Calculated properties

MoOF2 [Cmcm, No. 63] by r2SCAN+U+rVV10 => cell volume per atom 12.5 Å3/atom
Ag2BeSiSe4 [I-4, No. 82], gap: HSE06, wavelength: 248, period: 100, width: 30, height: 150 by Meep, on r2SCAN with the gap of HSE06 => WGP extinction ratio at 248 nm 43.2 dB, wire-grid polarizer transmittance at 248 nm 38 %
Ir4Cu [R-3m, No. 166] by DFT (r2SCAN) => reflectance at a wavelength of 58.4 nm from time-dependent density functional theory 26.2 %, reflectance at a wavelength of 30.4 nm from time-dependent density functional theory 2.56 %, 1/α at 58.4 nm (TDDFT) 4.0 nm, 1/α at 30.4 nm (TDDFT) 13.0 nm
K3AgAl4O8 [P2_1/c, No. 14] by hybrid DFT (HSE06) => theoretical direct gap E_g^dir 4.07 eV